Calculated properties

a free-standing (100) slab of monoclinic (P21/c) Hf<sub>0.5</sub>Zr<sub>0.5</sub>O<sub>2</sub> with 6 cation layers (alternating Hf and Zr planes, 1 O adsorbed as peroxide on each surface per 27 Å² cell) was studied in one-shot HSE06 on r2SCAN+rVV10 orbitals and geometries (remark: not checked against measurements), where its specific surface energy (mean of both faces, relative to the crystal and free O2 at 0 K) equals 2.07 J m-2, its energy above the monoclinic bulk (space group P21/c), with O<sub>2</sub> referenced to the free molecule at 0 K equals 590.1 meV per cation, its energy change on O<sub>2</sub> uptake by the bare film to form peroxide, per oxygen atom added (negative if favored) equals 0.599 eV and its ionization potential change ΔI compared with the bare slab (bulk valence band top to vacuum level, both faces averaged) equals 0.59 eV. a free-standing (110) film of 6 cation layers cut from tetragonal (P42/nmc) ZrO2 (indexed on a 3.6 × 3.6 × 5.2 Å cell, with 2 HCl taken up on each face per 26 Å² cell) was studied in r2SCAN+rVV10 (remark: not checked against measurements; it may have no barrier to the lower form; only metastable), where its specific surface energy (mean of both faces, relative to the crystal and free HCl at 0 K) equals -0.01 J m-2, its energy above the monoclinic bulk (space group P21/c), with HCl referenced to the free molecule at 0 K equals 57.6 meV per cation, its mean HCl uptake energy per molecule, relative to the adsorbate-free film (negative if downhill) equals -1.774 eV and its relative energy (vs. this slab's lowest-energy structure found) equals 77 meV per cation.